With DFT-PBEsol, we obtain for tetragonal In<sub>2</sub>PAs [P-4m2] (remark: without LO-TO splitting) a highest-frequency Γ mode without LO–TO splitting of 295 cm-1.
With Stillinger-Weber (force field), we obtain for rhombohedral ZnCdSeTe [R3m] (+0.8% biaxial strain in the (0001) plane) (remark: without LO-TO splitting) a highest-frequency Γ mode without LO–TO splitting of 295 cm-1.